crystal & symmetry & theory & remark & result \\
\hline
Pb2TiSnO6 & I4mm & PBE & doubtful & shear modulus (Hill average) 19.26 GPa; Young's modulus (Hill average) 52.68 GPa; Poisson's ratio (Hill average) 0.368 \\
Hf2ZrS3Se3 & P3m1 & PET-OMat-S+D3(BJ) (machine-learned potential) & - & shear modulus (Hill average) 28.21 GPa; Young's modulus (Hill average) 68.97 GPa; elastic constant C11 129.2 GPa; elastic constant C12 30.03 GPa; elastic constant C13 12.15 GPa; elastic constant C33 50.23 GPa \\
Ge2 Se1 Sn1 Te2 & P3m1, No. 156 & MACE-MPA-0 (machine-learned potential) & - & shear modulus (Hill average) 13.59 GPa; Young's modulus (Hill average) 35.45 GPa; elastic constant C11 66.76 GPa; elastic constant C12 21.10 GPa; elastic constant C13 22.55 GPa; elastic constant C33 29.21 GPa \\
Bi3 Ni3 S8 & R$\bar{3}$m, No. 166 & PET-OMat-S (machine-learned potential) & - & shear modulus (Hill average) 21.77 GPa; Young's modulus (Hill average) 58.73 GPa; elastic constant C11 90.40 GPa; elastic constant C12 45.47 GPa; elastic constant C13 53.29 GPa; elastic constant C33 100.6 GPa \\
In4GaP5 & R3m & PET-OMat-S (machine-learned potential) & - & shear modulus (Hill average) 33.05 GPa; Young's modulus (Hill average) 83.80 GPa; elastic constant C11 109.0 GPa; elastic constant C12 38.15 GPa; elastic constant C13 31.00 GPa; elastic constant C33 123.7 GPa \\
thorium(IV) silicate (ThSiO$_4$) & I4$_1$/amd, No. 141 & r2SCAN & - & shear modulus (Hill average) 60.45 GPa; Young's modulus (Hill average) 162.8 GPa; elastic constant C11 315.7 GPa; elastic constant C12 48.66 GPa; elastic constant C13 126.3 GPa; elastic constant C33 402.2 GPa \\
Zr4Si5Ge3 & Cm & MACE-MPA-0 (machine-learned potential) & - & shear modulus (Hill average) 102.8 GPa; Young's modulus (Hill average) 244.3 GPa; highest zone-centre vibration of the computed cell 386.7 cm⁻¹; energy of mixing from ZrGe2 and ZrSi2 in the Cmcm structure 13.14 meV/atom; Poisson's ratio (Hill average) 0.188; longitudinal speed of sound in a polycrystal 6.780 km/s \\
Al1 As2 Ga1 & P4/mmm, No. 123 & GFN1-xTB (tight binding) & - & shear modulus (Hill average) 28.63 GPa; Young's modulus (Hill average) 76.55 GPa; energy of mixing from AlAs and GaAs in the Fm-3m structure -15.82 meV/atom; Poisson's ratio (Hill average) 0.337; longitudinal speed of sound in a polycrystal 4.519 km/s; transverse speed of sound in a polycrystal 2.240 km/s \\
PdNi4 & R-3m & MACE-MPA-0 (machine-learned potential) & - & shear modulus (Hill average) 87.63 GPa; Young's modulus (Hill average) 229.8 GPa; elastic constant C11 342.4 GPa; elastic constant C12 150.8 GPa; elastic constant C13 121.5 GPa; elastic constant C33 354.9 GPa \\
Cd8 S4 Se3 Te1 & P3m1, No. 156 & PET-OMAD-S (machine-learned potential) & - & shear modulus (Hill average) 14.98 GPa; Young's modulus (Hill average) 41.07 GPa; elastic constant C11 73.40 GPa; elastic constant C12 45.12 GPa; elastic constant C13 38.59 GPa; elastic constant C33 85.51 GPa \\
CdZrO3 & R32 & MACE-MPA-0 (machine-learned potential) & - & shear modulus (Hill average) 34.95 GPa; Young's modulus (Hill average) 96.16 GPa; elastic constant C11 203.6 GPa; elastic constant C12 127.2 GPa; elastic constant C13 86.37 GPa; elastic constant C33 171.0 GPa \\
C2 Nb1 Ta1 & P$\bar{6}$m2, No. 187 & MACE-MPA-0 (machine-learned potential) & - & shear modulus (Hill average) 152.1 GPa; Young's modulus (Hill average) 396.3 GPa; elastic constant C11 605.5 GPa; elastic constant C12 258.9 GPa; elastic constant C13 222.5 GPa; elastic constant C33 441.5 GPa \\